DFT results

| crystal | system | theory | remark | quadrupole coupling C_Q of ¹⁷O [MHz] | field-gradient asymmetry η |
|---|---|---|---|---|---|
| a-InGaZnO4 | O atom (bonded to 2 Ga and 1 Zn; 3.24 Å from the defect) at an O vacancy holding one H (charge +1; as H on metal; the missing O was bonded to 1 In, 1 Ga and 2 Zn; nearest metals Ga at 1.9 Å, In at 2.3 Å, Zn at 2.6 Å, Zn at 3.1 Å and In at 3.6 Å) | r2SCAN | such values missed their lab check; a learned potential made the glass; includes a lasting rearrangement of the glass | 5.77 | 0.18 |